DFT results

Sb4S3SeTe2 (space group No. 6) | PBE+D3(BJ) | lattice constant a 6.980 Å | cell parameter along the b axis 4.039 Å | c lattice constant 9.715 Å | volumetric mass density 5.716 g/cm^3 | ⟨d_NN⟩ 2.784 Å | angle between the a and c axes of the conventional cell 103.3 deg
ScCu2InO4 (space group C2/m), N substituting for O (site 1 of 2), under -0.75% of biaxial strain in the (001) plane (on the ordered crystal's own axes), 1 in 16 | GGA-PBEsol | lattice constant a 11.47 Å | cell parameter along the b axis 3.229 Å | c lattice constant 5.710 Å | average distance from the dopant site to its nearest neighbor 1.775 Å | change in cell volume per atom 0.200 %
GeBiSb3Te7 (space group No. 156) | rVV10 | lattice constant a 4.398 Å | c lattice constant 24.02 Å
ZrBr3 (zirconium tribromide) (space group No. 193) | PBE+D3(BJ) | lattice constant a 6.707 Å | c lattice constant 6.169 Å [experiment: a = 6.75, c = 6.32 Å (β-TiCl3 type, X-ray diffraction)]